First-principles data

1. BaMoO3(110) deposited on InP(110): r²SCAN+rVV10 (remark: this method failed a lab check: work of separation) work of separation 1.30 J/m²
2. SrNb4O6(001) deposited on monoclinic MoO2(010): r²SCAN+rVV10 work of separation 1.71 J/m², shortest distance across 2.34 Å, contact potential -3.91 eV